Within PBEsol, with HSE06's band energies, tetragonal SnIn2ZnP4 in I-42m, No. 121 is found to have an acoustic phonons' share of the electrons' resistance, to the nearest 5% of 0.00 %, a momentum relaxation time of electrons of 280 fs, an electron mobility from full matrix elements, along the best axis of 4600 cm²/(V s), a size of the Seebeck coefficient with 10¹⁸ electrons per cm³, by that model of 160 μV/K, an electrons' density-of-states mass on HSE06's bands of 0.10 mₑ and an electron mobility in the basal plane, where the crystal is tetragonal, trigonal or hexagonal of 4600 cm²/(V s).
tetragonal RuSb2O6 in P4_2/mnm, No. 136 was studied in DFT-r2SCAN, where its bulk modulus equals 190 GPa.
tetragonal SnGa4Sb2Te in I-42m, No. 121 was studied in r²SCAN+rVV10, where its energy of formation equals -0.2 eV/atom.
LaSm2Th4N7 in P63/mmc was studied in DFT-r2SCAN, where its density equals 10.10 g/cm³, its energy above competing phases equals 65 meV/atom and its states at Fermi level equals 0.32 per eV per atom.
Within DFT-r2SCAN, Tc4C in R-3m is found to have an energy of formation of 0.0 eV/atom.
Within Boltzmann equation in the hybrid HSE06, monoclinic GaRbCs2OS2 in P2_1/c, No. 14 is found to have a share of the lattice thermal conductivity that is tunnelling between modes at 300 K by the Boltzmann equation in HSE06 of 44.90 %, a ratio of the best direction's lattice thermal conductivity to the worst's at 300 K by the Boltzmann equation in HSE06 of 1.28, a lattice thermal conductivity in its worst direction at 300 K by the Boltzmann equation in HSE06 of 0.27 W/(m K), a mean width of the phonons, as a share of their frequency, at 300 K by the Boltzmann equation in HSE06 of 7.08 % and a mean lattice thermal conductivity in HSE06 at 300 K of 0.31 W/(m K).
Within DFT-r2SCAN, cubic Y2CTe in Fd-3m, No. 227 is found to have a shear modulus of 60 GPa and a Young's modulus of 148 GPa.
Within r²SCAN+rVV10, tetragonal In2CdGeN4 in I-42m, No. 121 is found to have an energy of formation of -0.1 eV/atom.
Within a fit to the RPA's screening (on r²SCAN's bands), rhombohedral YBO3 in R-3c, No. 167 is found to have an inverse range of the screening of 1.44 Å⁻¹.
Within DFT-r2SCAN, a (100)-oriented surface of tetragonal TiCu2Rb2S4 in P4_2/mcm, No. 132 is found to have a surface energy of 0.5 J/m2.
KNaMg2H2F4 in Cmmm was studied in r²SCAN+rVV10, where its volume equals 12 Å³/atom.
Within r²SCAN+rVV10, Dy6MgSc2HfSe11S3 in P2/m is found to have an energy of formation of -2.0 eV/atom.